DFT results

According to r2SCAN-L, a neutral Sn-on-In antisite (6-fold site) in SnGeIn4Se8 (space group R3m, No. 160) (28-atom supercell, referenced to the pure elements) (remark: doubtful: it includes the strain energy of another functional's geometry) has an E_form of 0.72 eV.
At the HSEsol level, Bi substituting for Si in Co3Al3Si (space group R-3m) (1 in 4) shows an electronic DOS in a window of about ±0.4 eV centered on the Fermi energy of 0.254 states/eV per atom, a spin polarization near E_F of 17.54 % and a largest local magnetic moment (spin contribution) of 0.889 Bohr magnetons.